InMgCsS₃ [Cmcm, orthorhombic]
functional: vdW-DF3-opt2
formation energy from the elements: -1.13 eV atom⁻¹

Pt₃SrSi [P4mm, tetragonal]
functional: DFT (PBEsol)
formation energy from the elements: -0.89 eV atom⁻¹

AlZr₂C MAX phase
functional: r2SCAN meta-GGA
formation energy from the elements: -0.74 eV atom⁻¹

SnGa₅KP₆ [P3m1, trigonal]
functional: HSE06 hybrid DFT
formation energy from the elements: -0.46 eV atom⁻¹

VClF₂ [C2/m, monoclinic]
functional: r2SCAN+U+rVV10
formation energy from the elements: -2.59 eV atom⁻¹

NaFePtO4 [Pmc21]
functional: r2SCAN+U
formation energy from the elements: -1.39 eV atom⁻¹

SnP₂F₁₂ [Fd3̄m, cubic]
functional: HSE06+D3
formation energy from the elements: -2.60 eV atom⁻¹

CoVSi [P6̄2m, hexagonal]
functional: r2SCAN meta-GGA
formation energy from the elements: -0.50 eV atom⁻¹

Tb₈P₂S₇ [P3̄1m, trigonal]
functional: r2SCAN meta-GGA
formation energy from the elements: -2.29 eV atom⁻¹

LiSm3SiSe3S4 [P63]
functional: HSE06 hybrid DFT
formation energy from the elements: -1.81 eV atom⁻¹

In₂CsSbAs [I4mm, tetragonal]
functional: r2SCAN meta-GGA
formation energy from the elements: -0.43 eV atom⁻¹

AlLaCaSiO₆ [F4̄3m, cubic]
functional: r2SCAN meta-GGA
formation energy from the elements: -3.37 eV atom⁻¹

SnRhPa [P6̄2m, hexagonal]
functional: r2SCAN meta-GGA
formation energy from the elements: -0.72 eV atom⁻¹

TiAgLiO₃ [R3c, rhombohedral]
functional: HSE06 hybrid DFT
formation energy from the elements: -1.94 eV atom⁻¹

ScO [Fm-3m]
functional: r2SCAN meta-GGA
formation energy from the elements: -3.12 eV atom⁻¹

Sn₃La [Cmcm, orthorhombic]
functional: DFT-LDA
formation energy from the elements: -0.57 eV atom⁻¹
measured: Sn3La (Pm-3m): formation enthalpy -253.6 kJ/mol

Sr3PbS4 [I4/mmm]
functional: r2SCAN+rVV10
formation energy from the elements: -2.04 eV atom⁻¹

MoCoN₂ [P6₃/mmc, hexagonal]
functional: r2SCAN meta-GGA
formation energy from the elements: -0.25 eV atom⁻¹

Li3MgGeP3 [Cc]
functional: r2SCANh
formation energy from the elements: -0.63 eV atom⁻¹

NbBiBaKO₆ [F4̄3m, cubic]
functional: r2SCAN meta-GGA
formation energy from the elements: -2.34 eV atom⁻¹

CdZrSc₂B₄ [P6̄m2, hexagonal]
functional: r2SCAN meta-GGA
formation energy from the elements: -0.78 eV atom⁻¹

VTi₄C₅ [I4/m, tetragonal]
functional: r2SCAN meta-GGA
formation energy from the elements: -0.89 eV atom⁻¹

PtPd₂Ge₆ [P4/mbm, tetragonal], spin-unpolarized
functional: r2SCAN meta-GGA
formation energy from the elements: -0.18 eV atom⁻¹

La8Mg2N9 [R-3m]
functional: r2SCAN meta-GGA
formation energy from the elements: -1.40 eV atom⁻¹

SrRaGe [Pnma, orthorhombic]
functional: r2SCAN meta-GGA
formation energy from the elements: -0.59 eV atom⁻¹

Ac₃AsSe₂ [Immm, orthorhombic]
functional: r2SCAN+rVV10
formation energy from the elements: -2.08 eV atom⁻¹

SnGa₃KP₄ [P3m1, trigonal]
functional: r2SCAN+rVV10
formation energy from the elements: -0.47 eV atom⁻¹

Mo₃Ag₂Te₆ [P3̄1m, trigonal]
functional: r2SCAN+rVV10
formation energy from the elements: -0.11 eV atom⁻¹

SnIn₂ZnN₄ [Pmn2₁, orthorhombic]
functional: r2SCAN+rVV10
formation energy from the elements: -0.14 eV atom⁻¹

Cs3InSb2 [Pnma]
functional: r2SCAN+rVV10
formation energy from the elements: -0.61 eV atom⁻¹

TaTiBa₂O₆ [Fm3̄m, cubic]
functional: r2SCAN meta-GGA
formation energy from the elements: -3.33 eV atom⁻¹

Cu₄MgLi₇Ge₃Si [P4̄3m, cubic]
functional: r2SCAN+rVV10
formation energy from the elements: -0.30 eV atom⁻¹